Calculated properties

1. SrSn<sub>2</sub>Ge<sub>2</sub> (P-3m1, #164): r2SCAN meta-GGA EFG V<sub>zz</sub> (Ge) -6.17 ×10²¹ V/m², EFG asymmetry (Ge) 0.00, size of the Ge NMR quadrupolar coupling C<sub>Q</sub> 29.3 MHz, highest Ge NQR frequency 4.88 MHz
2. C<sub>32</sub>H<sub>34</sub>N<sub>4</sub>O<sub>2</sub> (P-1, #2): r2SCAN+rVV10 EFG V<sub>zz</sub> (O) 19.9 ×10²¹ V/m², EFG asymmetry (O) 0.95, size of the O NMR quadrupolar coupling C<sub>Q</sub> 12.3 MHz, highest O NQR frequency 3.28 MHz
3. YNi<sub>3</sub>P<sub>2</sub> (C2/m, #12): r2SCAN meta-GGA EFG V<sub>zz</sub> (Y) -2.27 ×10²¹ V/m², EFG asymmetry (Y) 0.57
4. La2FeSnO6 (R-3, no. 148): r2SCAN+U EFG V<sub>zz</sub> (La) 15.1 ×10²¹ V/m², EFG asymmetry (La) 0.00, size of the La NMR quadrupolar coupling C<sub>Q</sub> 75.4 MHz, highest La NQR frequency 16.2 MHz, EFG V<sub>zz</sub> (Fe) -18.1 ×10²¹ V/m², EFG asymmetry (Fe) 0.07
5. SrZnC (C2/m, #12): r2SCAN meta-GGA EFG V<sub>zz</sub> (Sr) -5.23 ×10²¹ V/m², EFG asymmetry (Sr) 0.51, size of the Sr NMR quadrupolar coupling C<sub>Q</sub> 38.6 MHz, highest Sr NQR frequency 6.29 MHz, EFG V<sub>zz</sub> (Zn) 1.72 ×10²¹ V/m², EFG asymmetry (Zn) 0.88
6. LiCe<sub>2</sub>N<sub>3</sub> (Immm, #71): r2SCAN meta-GGA EFG V<sub>zz</sub> (Li) -0.37 ×10²¹ V/m², EFG asymmetry (Li) 0.30, size of the Li NMR quadrupolar coupling C<sub>Q</sub> 0.356 MHz, highest Li NQR frequency 0.180 MHz, EFG V<sub>zz</sub> (Ce) 6.53 ×10²¹ V/m², EFG asymmetry (Ce) 0.49
7. Sr<sub>3</sub>Ru<sub>4</sub>Ge<sub>4</sub> (I-43m, #217): r2SCAN meta-GGA EFG V<sub>zz</sub> (Sr) -14.1 ×10²¹ V/m², EFG asymmetry (Sr) 0.00, size of the Sr NMR quadrupolar coupling C<sub>Q</sub> 104 MHz, highest Sr NQR frequency 17.3 MHz, EFG V<sub>zz</sub> (Ru) -3.67 ×10²¹ V/m², EFG asymmetry (Ru) 0.00
8. RhPtZnAl (P4mm): r2SCAN meta-GGA EFG V<sub>zz</sub> (Al) 0.20 ×10²¹ V/m², EFG asymmetry (Al) 0.00, size of the Al NMR quadrupolar coupling C<sub>Q</sub> 0.721 MHz, highest Al NQR frequency 0.216 MHz
9. TiPd<sub>8</sub>Al<sub>2</sub> (C2/m, #12): r2SCAN meta-GGA EFG V<sub>zz</sub> (Ti) -1.61 ×10²¹ V/m², EFG asymmetry (Ti) 0.43, size of the Ti NMR quadrupolar coupling C<sub>Q</sub> 9.59 MHz, highest Ti NQR frequency 2.02 MHz, EFG V<sub>zz</sub> (Al) -1.09 ×10²¹ V/m², EFG asymmetry (Al) 0.72
10. Na<sub>3</sub>Hg<sub>2</sub>RhO<sub>6</sub> (C2/m, #12): r2SCAN meta-GGA EFG V<sub>zz</sub> (Rh) 7.61 ×10²¹ V/m², EFG asymmetry (Rh) 0.08
11. RbTlSnCl6 (P-31c): r2SCAN+rVV10 EFG V<sub>zz</sub> (Rb) 2.81 ×10²¹ V/m², EFG asymmetry (Rb) 0.00, size of the Rb NMR quadrupolar coupling C<sub>Q</sub> 9.06 MHz, highest Rb NQR frequency 4.53 MHz, EFG V<sub>zz</sub> (Tl) 6.89 ×10²¹ V/m², EFG asymmetry (Tl) 0.00
12. BaPd2PtGa4 (R-3m): r2SCAN meta-GGA EFG V<sub>zz</sub> (Ba) -1.75 ×10²¹ V/m², EFG asymmetry (Ba) 0.00, size of the Ba NMR quadrupolar coupling C<sub>Q</sub> 10.0 MHz, highest Ba NQR frequency 5.01 MHz, EFG V<sub>zz</sub> (Pd) -1.22 ×10²¹ V/m², EFG asymmetry (Pd) 0.00
13. Cs<sub>3</sub>CuCl<sub>4</sub> (Pmn2<sub>1</sub>, #31): r2SCAN+rVV10 EFG V<sub>zz</sub> (Cu) 13.3 ×10²¹ V/m², EFG asymmetry (Cu) 0.03, size of the Cu NMR quadrupolar coupling C<sub>Q</sub> 70.5 MHz, highest Cu NQR frequency 35.3 MHz
14. ScMg<sub>2</sub>TiCu<sub>4</sub> (P4/mmm, #123): r2SCAN meta-GGA EFG V<sub>zz</sub> (Sc) -0.22 ×10²¹ V/m², EFG asymmetry (Sc) 0.00, size of the Sc NMR quadrupolar coupling C<sub>Q</sub> 1.19 MHz, highest Sc NQR frequency 0.255 MHz, EFG V<sub>zz</sub> (Ti) 0.18 ×10²¹ V/m², EFG asymmetry (Ti) 0.00
15. Ta<sub>3</sub>FeRu<sub>2</sub> (Cmmm, #65): r2SCAN meta-GGA EFG V<sub>zz</sub> (Fe) 1.34 ×10²¹ V/m², EFG asymmetry (Fe) 0.05
16. Er<sub>5</sub>Au<sub>2</sub>Sb (I4/mcm, #140): r2SCAN meta-GGA EFG V<sub>zz</sub> (Sb) -6.12 ×10²¹ V/m², EFG asymmetry (Sb) 0.00, size of the Sb NMR quadrupolar coupling C<sub>Q</sub> 80.4 MHz, highest Sb NQR frequency 24.1 MHz
17. TlCr<sub>2</sub>SnO<sub>8</sub> (C2/m, #12): r2SCAN+U EFG V<sub>zz</sub> (Sn) 1.60 ×10²¹ V/m², EFG asymmetry (Sn) 0.24
18. La2AgAuGe2 (P3m1): r2SCAN meta-GGA EFG V<sub>zz</sub> (Ag) 18.4 ×10²¹ V/m², EFG asymmetry (Ag) 0.00
19. ScPd6In8 (R-3): r2SCAN meta-GGA EFG V<sub>zz</sub> (Sc) 6.28 ×10²¹ V/m², EFG asymmetry (Sc) 0.00, size of the Sc NMR quadrupolar coupling C<sub>Q</sub> 33.4 MHz, highest Sc NQR frequency 7.16 MHz, EFG V<sub>zz</sub> (Pd) 3.73 ×10²¹ V/m², EFG asymmetry (Pd) 0.41
20. Ba<sub>2</sub>Rh<sub>5</sub>Si<sub>4</sub> (Fmmm, #69): r2SCAN meta-GGA EFG V<sub>zz</sub> (Ba) 16.0 ×10²¹ V/m², EFG asymmetry (Ba) 0.81, size of the Ba NMR quadrupolar coupling C<sub>Q</sub> 91.2 MHz, highest Ba NQR frequency 50.4 MHz, EFG V<sub>zz</sub> (Si) -2.82 ×10²¹ V/m², EFG asymmetry (Si) 0.68
21. VNi<sub>4</sub>Pt<sub>4</sub> (I4/mmm, #139): r2SCAN meta-GGA EFG V<sub>zz</sub> (V) 1.77 ×10²¹ V/m², EFG asymmetry (V) 0.00, size of the V NMR quadrupolar coupling C<sub>Q</sub> 2.22 MHz, highest V NQR frequency 0.476 MHz, EFG V<sub>zz</sub> (Ni) -0.65 ×10²¹ V/m², EFG asymmetry (Ni) 0.82
22. RuGa (C2/m, #12): r2SCAN meta-GGA EFG V<sub>zz</sub> (Ru) -0.86 ×10²¹ V/m², EFG asymmetry (Ru) 0.49, size of the Ru NMR quadrupolar coupling C<sub>Q</sub> 9.61 MHz, highest Ru NQR frequency 2.76 MHz, EFG V<sub>zz</sub> (Ga) -6.36 ×10²¹ V/m², EFG asymmetry (Ga) 0.28
23. Zr<sub>4</sub>RuCu (Cmmm, #65): r2SCAN meta-GGA EFG V<sub>zz</sub> (Ru) -3.20 ×10²¹ V/m², EFG asymmetry (Ru) 0.13, size of the Ru NMR quadrupolar coupling C<sub>Q</sub> 35.6 MHz, highest Ru NQR frequency 10.7 MHz, EFG V<sub>zz</sub> (Cu) -2.66 ×10²¹ V/m², EFG asymmetry (Cu) 0.11
24. CaPd2Au10 (Fmmm): r2SCAN meta-GGA EFG V<sub>zz</sub> (Ca) 1.10 ×10²¹ V/m², EFG asymmetry (Ca) 0.91, size of the Ca NMR quadrupolar coupling C<sub>Q</sub> 1.09 MHz, highest Ca NQR frequency 0.212 MHz, EFG V<sub>zz</sub> (Pd) -5.43 ×10²¹ V/m², EFG asymmetry (Pd) 0.49
25. Y<sub>2</sub>Ru<sub>2</sub>Si<sub>2</sub>C (C2/m, #12): r2SCAN meta-GGA EFG V<sub>zz</sub> (Y) -1.81 ×10²¹ V/m², EFG asymmetry (Y) 0.94, EFG V<sub>zz</sub> (Ru) -2.90 ×10²¹ V/m², EFG asymmetry (Ru) 0.78, size of the Ru NMR quadrupolar coupling C<sub>Q</sub> 32.3 MHz, highest Ru NQR frequency 8.84 MHz
26. Rb3K2PuO6 (C2/m): r2SCAN+U EFG V<sub>zz</sub> (K) 3.92 ×10²¹ V/m², EFG asymmetry (K) 0.08, size of the K NMR quadrupolar coupling C<sub>Q</sub> 5.72 MHz, highest K NQR frequency 2.86 MHz
27. yttrium thiophosphate (YPS<sub>4</sub>) (I4<sub>1</sub>/acd, #142): r2SCAN meta-GGA EFG V<sub>zz</sub> (P) 0.45 ×10²¹ V/m², EFG asymmetry (P) 0.81
28. Ba<sub>6</sub>As<sub>3</sub>IBr<sub>2</sub> (C2/m, #12): r2SCAN+rVV10 EFG V<sub>zz</sub> (I) -3.47 ×10²¹ V/m², EFG asymmetry (I) 0.32, size of the I NMR quadrupolar coupling C<sub>Q</sub> 57.8 MHz, highest I NQR frequency 17.0 MHz, EFG V<sub>zz</sub> (Br) -1.43 ×10²¹ V/m², EFG asymmetry (Br) 0.24
29. C<sub>18</sub>H<sub>26</sub>N<sub>4</sub>O<sub>12</sub>Zn (P-1, #2): r2SCAN+rVV10 EFG V<sub>zz</sub> (Zn) 9.08 ×10²¹ V/m², EFG asymmetry (Zn) 0.78, size of the Zn NMR quadrupolar coupling C<sub>Q</sub> 26.8 MHz, highest Zn NQR frequency 7.35 MHz
30. Ba<sub>3</sub>Sb<sub>2</sub>O<sub>6</sub> (C2/m, #12): r2SCAN meta-GGA EFG V<sub>zz</sub> (Sb) -34.2 ×10²¹ V/m², EFG asymmetry (Sb) 0.03, size of the Sb NMR quadrupolar coupling C<sub>Q</sub> 449 MHz, highest Sb NQR frequency 135 MHz
31. Nb<sub>4</sub>Al<sub>2</sub>CN (P-3m1, #164): r2SCAN meta-GGA EFG V<sub>zz</sub> (Al) -4.15 ×10²¹ V/m², EFG asymmetry (Al) 0.00, size of the Al NMR quadrupolar coupling C<sub>Q</sub> 14.7 MHz, highest Al NQR frequency 4.41 MHz, EFG V<sub>zz</sub> (C) 0.27 ×10²¹ V/m², EFG asymmetry (C) 0.00
32. BaSr<sub>4</sub> (C2/m, #12): r2SCAN meta-GGA EFG V<sub>zz</sub> (Ba) 0.40 ×10²¹ V/m², EFG asymmetry (Ba) 0.17, size of the Ba NMR quadrupolar coupling C<sub>Q</sub> 2.28 MHz, highest Ba NQR frequency 1.14 MHz